First-principles data

HSE06 gives Sr3BaSi6 in Amm2, No. 38 a calculated bandgap of 0.00 eV.